Simulation summary

compound & case & theory & remark & binding energy E$_{b}$ of the oxygen 1s level with respect to the vacuum level of the surface without adsorbates (calibrated to one measured line) [eV] & E$_{B}$(O 1s) − E$_{B}$(substrate O 1s) [eV] \\
\hline
hydroxylated monoclinic HfO2(-111), with 2.3 terminal OH, 2.3 bridging OH and 2.3 H2O per nm² & surface O atom (bonded to H and Hf, and to Hf of the adsorbate; donating an H bond to O; 0.3 Å below the adsorbate-free surface's top heavy atom; one of 2 alike) beside reacted Hf(NEtMe)4 (turned into C12H33HfN4 (with H from the slab, on Hf and O)), coverage 0.76 per nm² & HSE06 ΔSCF on r2SCAN+rVV10 geometries & its lab check passed, but had no case like this; other products may be lower & 535.73 & 1.01 \\
α-cristobalite SiO$_{2}$ (101) with silanol number α$_{OH}$ = 4.9 nm⁻² (single silanols) & surface O atom (bonded to H and Si, and to Mn of the adsorbate; level with the adsorbate-free surface's top heavy atom) beside the adsorbed product of the step O-Mn(EtCp)* + H2S → O-Mn(SH)* + EtCpH (earlier: Mn(EtCp)2 binds at O-H and loses EtCp as EtCpH), coverage 0.61 per nm² & HSE06 ΔSCF on r2SCAN+rVV10 geometries & its lab check passed, but had no case like this; the product may have lower forms & 539.12 & 1.17 \\